crystal & case & functional & remark & result \\
\hline
OH-terminated α-cristobalite SiO$_2$(101) with 4.9 single Si-OH groups per nm² & band of the bend of OH bonded to Hf (2 modes per cell) at the reacting site after the step Hf-O-H* + SiH3(NiPr2) → Hf-O-SiH3* + HNiPr2 (earlier: HfCl4 binds at O-H and loses Cl as HCl, then H2O replaces the grafted group's Cl with OH, releasing HCl (three times)), simulation cell of 1.6 nm² & PBEsol & such values missed their lab check in r2SCAN+rVV10; the product may have lower forms; less sure, as it couples to atoms that were held & intensity-weighted band center in the harmonic approximation 646 1/cm \\
H/Si(110) (H-capped everywhere but the reacting site) & band of the Si-H stretch of SiH bonded to Ge and two Si (one mode per cell) at the reacting site before the step Si2H6(g) → Si2H5* + H* (at two bonded surface atoms (bare Ge and bare Ge)), simulation cell of 1.3 nm² & r2SCAN+rVV10 & - & ν̃_harm 2129 1/cm; anharmonic wavenumber estimated from a Morse potential 2048 1/cm; harmonic wavenumber with deuterium substituted for hydrogen 1531 1/cm \\